Calculated properties

We ran r2SCAN+rVV10 on MoGe2P6 (P-1) and found that its B_0 is 122 GPa.
When lithium hexahydridoplatinate(IV) (Li2PtH6) (Fm-3m) is calculated with DFT (r2SCAN), the enthalpy of formation is -0.4 eV atom⁻¹.
We ran r2SCAN+rVV10 on PtSbPS4 (P21/m) and found that its mass per unit volume is 5.31 g/cc and its E_coh is 3.85 eV atom⁻¹.
When YNb3C3 (Cm) is calculated with DFT (PBEsol), the enthalpy of formation is -0.6 eV atom⁻¹.
When CrSi4O11 (Pmc21) is calculated with r2SCAN+U+rVV10, the enthalpy of formation is -2.6 eV atom⁻¹.
When TaGaC (P3m1) is calculated with DFT (r2SCAN), the net magnetization is 0.0 μB per atom.
We ran DFT (r2SCAN) on OsInO4 (P21212) and found that its maximum local magnetic moment is 1.14 μ_B, its magnetic polarization J is 0.00 T and its FM stabilisation energy against the most favourable competing order is -203 meV per magnetic atom.
We ran r2SCAN+rVV10 on Au2CmBr5 (Pmmn) and found that its maximum local magnetic moment is 6.73 μ_B, its magnetic polarization J is 0.00 T and its FM stabilisation energy against the most favourable competing order is -4 meV per magnetic atom.
We ran r2SCAN+rVV10 on the (10-11) surface of AsF5 (P63/mmc) and found that its E_surf is 0.1 J/m².
We ran DFT (r2SCAN) on Ta5Ge (C2/m) and found that its enthalpy of formation is 0.0 eV atom⁻¹.
We ran DFT (r2SCAN) on the (001) surface of titanium(III) oxide (Ti2O3) (Immm) and found that its work function Φ is 3.0 eV. As measured, Ti2O3 (R-3c) has a work function of 3.9 eV (single crystal, (10-12) face, UHV cleaved).
When V2W2O9 (R-3c) is calculated with DFT (r2SCAN), the enthalpy of formation is -2.4 eV atom⁻¹.
When Cu2ThO4 (I41/a) is calculated with r2SCAN+U, the B_0 is 179 GPa.
We ran hybrid DFT (HSE06) on Mg2Ti3O8 (P63mc) and found that its calculated E_g^dir is 4.51 eV.
We ran r2SCAN+rVV10 on Bi2Y2BaO (P4/mmm) and found that its enthalpy of formation is -1.8 eV atom⁻¹.
When MnRu3Si4 (P21) is calculated with DFT (r2SCAN), the enthalpy of formation is -0.6 eV atom⁻¹.
When In2SiTe5 (P-1) (no spin) is calculated with r2SCAN+rVV10, the volume per atom is 40 A^3/atom.
When Ba3IrO6 (C2/m) is calculated with DFT (r2SCAN), the maximum local magnetic moment is 1.19 μ_B, the magnetic polarization J is 0.00 T and the FM stabilisation energy against the most favourable competing order is -28 meV per magnetic atom.
When MgTi2V2N5 (C2/m) is calculated with DFT (r2SCAN), the enthalpy of formation is -1.5 eV atom⁻¹.
When CaNi2TiO6 (Pnma) is calculated with the learned potential PET-OMATPES, at its own relaxed structure and not DFT's, the MLIP-relaxed volume is 10.40 A^3/atom, the formation energy from a machine learning potential at its own optimized geometries is -2.182 eV atom⁻¹ and the machine-learned force field energy above the hull of competing phases at MLFF-optimised geometries is 53 meV/atom.
We ran DFT (r2SCAN) on AuMn3 (P63/mmc) and found that its enthalpy of formation is -0.2 eV atom⁻¹.
We ran DFT (r2SCAN) on HfPd2O5 (Imm2) and found that its calculated E_g^dir is 0.27 eV.
When Cu3SF (Amm2) is calculated with r2SCAN+rVV10, the mass per unit volume is 4.92 g/cc, the energy above the lowest-energy combination of other phases is 176 meV/atom and the E_coh is 3.79 eV atom⁻¹.
We ran DFT (r2SCAN) on VZrP (P-62m) and found that its B_0 is 169 GPa.
When Ta3TiN6 (C2/m) is calculated with DFT (r2SCAN), the enthalpy of formation is -1.4 eV atom⁻¹.
We ran DFT (r2SCAN) on GaCuFe (P63/mmc) and found that its G-modulus is 55 GPa and its Young's modulus (Y) is 145 GPa.
We ran DFT (r2SCAN) on FeAl (P4/mmm) and found that its mass per unit volume is 5.44 g/cc, its E_coh is 4.33 eV atom⁻¹ and its N(E_F) is 0.501 per eV per atom. In experiments on FeAl (Pm-3m), the density is 5.6 g/cm³.
We ran DFT (r2SCAN) on TaMg2O4 (P1) (spin polarization neglected) and found that its enthalpy of formation is -2.9 eV atom⁻¹.
We ran hybrid DFT (HSE06) on MgCd2ZnTe4 (I-42m) and found that its calculated E_g^dir is 2.04 eV, its mass per unit volume is 5.13 g/cc and its energy above the lowest-energy combination of other phases is 7 meV/atom.
We ran r2SCANh on Ti2Pd3Mg2O12 (P-1) and found that its enthalpy of formation is -1.9 eV atom⁻¹.
When Al2FeCr (Fm-3m) is calculated with DFT (r2SCAN), the B_0 is 127 GPa.
We ran DFT (r2SCAN) on PtPdMg2 (Fm-3m) and found that its net magnetization is 0.0 μB per atom.